Within PBEsol, a neutral Sb vacancy (next to 1 Al and 3 Ga) in Ga4AlAs2Sb3 (space group R3m) (30-atom cell, from the pure elements) is found to have a formation enthalpy of 2.72 eV.
Va_Si (q = 0) in willemite-II silicon nitride (N-rich limit, 28-atom supercell) was studied in MACE-MPA-0 (machine-learned potential), where its formation enthalpy equals 8.46 eV.
Within PBEsol, Cu_i (q = 0) in rhombohedral MgSb2Sn (space group R3m) (28-atom supercell, referenced to the pure elements) is found to have a formation enthalpy of -0.11 eV.
Within LDA, Va_Se (q = 0) (site 1 of 6) in a sheet of BiSb3Se6 (20-atom supercell, referenced to the pure elements) is found to have a formation enthalpy of 1.39 eV.
Within PBE+D3, Te_i (q = 0) in monoclinic BiSb3SeTe5 (space group Cm) (30-atom supercell, referenced to the pure elements) (remark: doubtful: it includes the strain energy of another functional's geometry) is found to have a formation enthalpy of 2.18 eV.
Va_In (q = 0) in rhombohedral AlInSb2 (space group R3m) (28-atom supercell, referenced to the pure elements) was studied in r2SCAN (remark: doubtful: it includes the strain energy of another functional's geometry), where its formation enthalpy equals 2.56 eV.
Within PBEsol, Ta_i (q = 0) in half-Heusler RuSbTa (24-atom supercell, referenced to the pure elements) (remark: doubtful: it includes the strain energy of another functional's geometry) is found to have a formation enthalpy of 2.55 eV.
Within LDA, O_i (q = 0) in cubic Al3InN4 (space group Pm-3m) (32-atom supercell, referenced to the pure elements) is found to have a formation enthalpy of -0.70 eV.
Al_Ge (q = 0) in hexagonal AlC2GeTi4 (space group P-6m2) (biaxial ε∥ = -1.2%, (0001) plane in the ordered lattice's basis, cell size 32 atoms, μi at pure-element values) was studied in PBE, where its formation enthalpy equals 0.35 eV.
A neutral H interstitial in RuCuAl4 (space group I422) (24-atom cell, from the pure elements) was studied in r2SCAN (remark: doubtful: the cells may differ in a second way, such as a distortion that only some of them made, so their differences needn't come from the stated change), where its formation enthalpy equals 0.18 eV.
Within PBE, C_i (q = 0) in L12 Ni3Pt (Pt-rich limit, 32-atom supercell) is found to have a formation enthalpy of 0.63 eV.
Within PBE, a neutral Sn vacancy (next to 6 Te) in Sn2PbSeTe2 (space group P3m1) (24-atom cell, from the pure elements) (remark: doubtful: it includes the strain energy of another functional's geometry) is found to have a formation enthalpy of 0.61 eV.
Va_Mo (q = 0) (next to 2 S, 1 Se and 3 Te) in a sheet of Mo4S3SeTe4 (36-atom supercell, referenced to the pure elements) was studied in r2SCAN (remark: doubtful: it includes the strain energy of another functional's geometry), where its formation enthalpy equals 4.94 eV.
Within GFN1-xTB (tight binding), a neutral Ge vacancy (site 1 of 2) in R8 Ge (space group R-3) (32-atom cell, from the pure elements) is found to have a formation enthalpy of 0.28 eV.
C_i (q = 0) in CSnZr2 MAX phase (space group P6_3/mmc) (32-atom supercell, referenced to the pure elements) was studied in PBEsol, where its formation enthalpy equals 2.40 eV.
Pb_Mg (q = 0) in tetragonal MgO2Pb (space group P4/nmm) (32-atom supercell, referenced to the pure elements) was studied in PBEsol, where its formation enthalpy equals 4.11 eV.
Within LAK, O_i (q = 0) in hexagonal molybdenum mononitride (space group P6_3/mmc) (N-rich limit, 32-atom supercell) (remark: doubtful: it includes the strain energy of another functional's geometry) is found to have a formation enthalpy of 2.88 eV.
Within r2SCAN, He_i (q = 0) in alpha-rhombohedral boron (48-atom supercell, referenced to the pure elements) is found to have a formation enthalpy of 1.58 eV.
A neutral La interstitial in LaAuAl3 (space group I4mm) (25-atom cell, from the pure elements) was studied in PBE, where its formation enthalpy equals 4.97 eV.
Within PBEsol, a neutral S-on-Se antisite (site 1 of 2) in Pb8SSe3Te4 (space group C2/m) (32-atom cell, from the pure elements) is found to have a formation enthalpy of 0.02 eV.
Va_Pt (q = 0) in rhombohedral NiPtS2 (space group R3m) (28-atom supercell, referenced to the pure elements) was studied in rev-vdW-DF2, where its formation enthalpy equals 1.58 eV.
Within PET-OMat-S+D3(BJ) (machine-learned potential), Va_Sc (q = 0) (site 1 of 3) in monoclinic In2N7Sc5 (space group C2/m) (28-atom supercell, referenced to the pure elements) is found to have a formation enthalpy of 9.51 eV.
In_Al (q = 0) (site 1 of 2) in tetragonal Al3InP4 (space group I-42m) (32-atom supercell, referenced to the pure elements) was studied in MACE-MPA-0 (machine-learned potential), where its formation enthalpy equals 0.90 eV.
Ru_Th (q = 0) in tetragonal Ru2Th (space group I4_1/amd) (24-atom supercell at +1% equibiaxial strain parallel to (001), Th-rich growth conditions) was studied in PBEsol, where its formation enthalpy equals 3.01 eV.